r2SCAN gives ordered Sn₀.₂₅Ge₀.₁₂₅Si₀.₆₂₅ (R3m) (remark: doubtful: the gap is so narrow that the bands may be inverted) a m_e* of 0.29 m₀.
HLE17 predicts that ordered Rb₀.₅Cs₀.₅ScS₂ (P-6m2) has a m_e* of 1.01 m₀.
r2SCAN gives GaPTe₂Se₂ (P1) a m_e* of 0.64 m₀.
r2SCAN predicts that MgGeN₂ (I-42d) has a m_e* of 0.25 m₀.
HSE06 gives LaIn2AuO6 (P-1) (remark: doubtful) a m_e* of 1.30 m₀.
rMS-RPBEl predicts that HgK₂Te (Fm-3m) has a m_e* of 0.38 m₀.
mTASK gives ordered SrTe₀.₂₅Se₀.₇₅ (Pmmm) (remark: doubtful) a m_e* of 0.39 m₀.
r²SCAN+D3(BJ) predicts that SnZr₂S₂Se₄ (P3m1) has a m_e* of 0.48 m₀.
PBEsol gives CdB2O4 (Cccm) a m_e* of 0.49 m₀.
r²SCAN+rVV10 predicts that BiTaK₂O₆ (Fm-3m) has a m_e* of 0.27 m₀.
PBEsol gives NbAlMg₂O₆ (Fm-3m) a m_e* of 0.32 m₀.
HLE16 gives OsYNaH₆ (F-43m) a m_e* of 0.76 m₀.
optB86b-vdW predicts that ZnRb₂GeS₄ (I-42m) has a m_e* of 0.66 m₀.
r2SCAN gives Hg₂ZnTeSSe (P2₁) (remark: doubtful: the gap is so narrow that the bands may be inverted) a m_e* of 0.03 m₀.
HSE06 predicts that ScYN₂ (C2/m) (remark: doubtful) has a m_e* of 0.25 m₀.
PBEsol gives TiIrZnAl (F-43m) a m_e* of 1.26 m₀.
optB86b-vdW predicts that ordered Cs₀.₅Rb₀.₅InBr₃ (Cm) has a m_e* of 1.11 m₀.
r2SCAN predicts that ordered Sr₀.₅Ca₂.₅Ga₂As₄ (C2) has a m_e* of 0.35 m₀.
PBEsol gives SrBa₃AsSbBr₂ (Pm) (remark: doubtful) a m_e* of 0.40 m₀.
optPBE-vdW gives Ge₂Nb₂O₇ (C2/m) (remark: doubtful) a m_e* of 1.40 m₀.
mBJ predicts that Al₄NPSbAs (I-4) (remark: doubtful) has a m_e* of 0.32 m₀.
PBEsol gives K4SiGeP4 (I222) a m_e* of 0.96 m₀.
HISS gives ordered Mg₀.₈Zn₀.₂Se (R3m) a m_e* of 0.20 m₀.
mTASK gives Rb₃Cl₂Br (P-3m1) a m_e* of 0.47 m₀.